First-principles data

Au4InSn5 (space group C2/m, #12) by optPBE-vdW -> density of states within about 0.4 eV of the Fermi energy 0.396 states/eV per atom
Ti2CuAl (space group Pmmm), neutral Ti-on-Cu antisite, 32-atom cell by PBEsol -> density of states within about 0.4 eV of the Fermi energy 0.959 states/eV per atom
Rh2Cu (space group P-3m1, #164) by r2SCAN -> density of states within about 0.4 eV of the Fermi energy 1.152 states/eV per atom
NbW3 (space group Fm-3m, #225) by LAK -> density of states within about 0.4 eV of the Fermi energy 0.381 states/eV per atom
RhCo3 (space group P63/mmc, #194), C_i^{×}, calculated in a cell of 24 atoms by PBEsol -> density of states within about 0.4 eV of the Fermi energy 1.137 states/eV per atom, near-EF spin polarization -17.61 %, highest spin magnetic moment among all atomic sites 1.715 μ_B
Nb6MnAl (space group Pm-3) by r2SCAN -> density of states within about 0.4 eV of the Fermi energy 0.702 states/eV per atom
Hf4Nb2Al3C3 (space group C2/c, #15) by vdW-DF-cx -> density of states within about 0.4 eV of the Fermi energy 0.354 states/eV per atom
Hf2Zr3C2N3 (space group R3m, #160), F_C (next to 3 Hf and 3 Zr), 1 out of 8 by r2SCAN -> density of states within about 0.4 eV of the Fermi energy 0.276 states/eV per atom
MgTiPt6 (space group P4/mmm, #123), Vac_Ti^{×}, calculated in a cell of 32 atoms by PBEsol -> density of states within about 0.4 eV of the Fermi energy 0.708 states/eV per atom
Sr5PtAg2 (space group P-1, #2), Pd_Pt, 1 out of 4 by r2SCAN -> density of states within about 0.4 eV of the Fermi energy 0.581 states/eV per atom
PdAu6Sn (space group P-6m2, #187), Vac_Au^{×} (site 2 of 2), calculated in a cell of 24 atoms by HSE12s -> density of states within about 0.4 eV of the Fermi energy 0.257 states/eV per atom
Co3Sn2Se2 (space group R-3m, #166), I_Se, 1 out of 8 by PBEsol -> density of states within about 0.4 eV of the Fermi energy 0.690 states/eV per atom, near-EF spin polarization 4.43 %
Ni3Si (space group Pm-3m), Au substituting for Si, 1 in 8 by HSE06 -> density of states within about 0.4 eV of the Fermi energy 0.567 states/eV per atom
LaAuAgGe2 (space group I-4m2) by HSE06 -> density of states within about 0.4 eV of the Fermi energy 0.214 states/eV per atom, Voigt–Reuss–Hill shear modulus 49.00 GPa, E_VRH 125.0 GPa, stiffness matrix element C11 155.2 GPa, stiffness matrix element C12 46.48 GPa, stiffness matrix element C13 71.91 GPa
Ta4MoS3Se7 (space group Cm, #8), As_S (site 3 of 3), 1 out of 9 by HSE06+D3(BJ) -> density of states within about 0.4 eV of the Fermi energy 0.431 states/eV per atom
La2NbIr4Ge3 (space group P-4m2, #115), Vac_Ge^{×} (4-fold site), calculated in a cell of 30 atoms by BLYP -> density of states within about 0.4 eV of the Fermi energy 0.647 states/eV per atom
CuTi4InSe8 (space group I-4m2, #119) by r2SCAN -> density of states within about 0.4 eV of the Fermi energy 0.485 states/eV per atom, near-EF spin polarization 85.09 %, highest spin magnetic moment among all atomic sites 0.846 μ_B
Zr8In2C3N3 (space group P-3m1, #164), Vac_N^{×} (site 2 of 2), calculated in a cell of 48 atoms by optB88-vdW -> density of states within about 0.4 eV of the Fermi energy 0.342 states/eV per atom
Fe6GaAl (space group P4/mmm) by PBEsol -> density of states within about 0.4 eV of the Fermi energy 0.708 states/eV per atom, near-EF spin polarization -16.91 %, Voigt–Reuss–Hill shear modulus 62.72 GPa, E_VRH 168.9 GPa, stiffness matrix element C11 205.2 GPa, stiffness matrix element C12 173.3 GPa
MgPtGa3 (space group I4mm, #107), Li_Mg, x_Li = 11.1% by r²SCAN+SOC -> density of states within about 0.4 eV of the Fermi energy 0.320 states/eV per atom
CaAg2In5 (space group Immm), Li substituting for Ag, 1 in 6 by r2SCAN -> density of states within about 0.4 eV of the Fermi energy 0.298 states/eV per atom
Hf2Mo3Ge4 (space group P21/c, #14), As_Ge (next to 1 Ge, 3 Hf and 5 Mo), 1 out of 16 by vdW-DF3-opt1 -> density of states within about 0.4 eV of the Fermi energy 0.643 states/eV per atom
Ba3NbFe2O9 (space group P-3m1, #164), La_Ba (site 2 of 2), x_La = 16.7% by r²SCAN-L (remark: doubtful: the cells may differ in a second way, such as a distortion that only some of them made, so their differences needn't come from the stated change) -> density of states within about 0.4 eV of the Fermi energy 0.204 states/eV per atom, near-EF spin polarization -94.84 %, M_tot per cell 13 μ_B, highest spin magnetic moment among all atomic sites 3.692 μ_B
RuPtNi2Al4 (space group P4/mmm, #123), Vac_Ni^{×} (site 1 of 2), calculated in a cell of 32 atoms by r²SCAN+rVV10 -> density of states within about 0.4 eV of the Fermi energy 0.351 states/eV per atom
Ba4SrSn3O12 (space group Im-3m, #229), Vac_O^{×} (next to 2 Sn), calculated in a cell of 40 atoms by HSE06 -> density of states within about 0.4 eV of the Fermi energy 0.625 states/eV per atom
Sc10In3Sb3 (space group P-62m, #189), Vac_In^{×}, calculated in a cell of 32 atoms by AM05 -> density of states within about 0.4 eV of the Fermi energy 0.956 states/eV per atom
SrAu3Si2 (space group P-1, #2), Al_Si (6-fold site), 1 out of 8 by HSE06 -> density of states within about 0.4 eV of the Fermi energy 0.299 states/eV per atom
Ge2Si3C5 (space group Imm2, #44) by GFN1-xTB (tight binding) -> density of states within about 0.4 eV of the Fermi energy 0.239 states/eV per atom
CaAu2Al (space group R-3m, #166), Mg_Ca, 1 out of 8 by PBEsol -> density of states within about 0.4 eV of the Fermi energy 0.432 states/eV per atom
CaAuBi (space group Cmc21), Cd substituting for Au, 1 in 8 by HSE06 -> density of states within about 0.4 eV of the Fermi energy 0.254 states/eV per atom
BaVAs2O8 (space group C2/m) by PBEsol -> density of states within about 0.4 eV of the Fermi energy 0.223 states/eV per atom, near-EF spin polarization 96.86 %, Voigt–Reuss–Hill shear modulus 39.27 GPa, E_VRH 96.18 GPa, highest spin magnetic moment among all atomic sites 0.808 μ_B, VRH Poisson's ratio 0.225
Nb2Pt3S8Se2 (space group P-3m1, #164) by OFR2 -> density of states within about 0.4 eV of the Fermi energy 0.314 states/eV per atom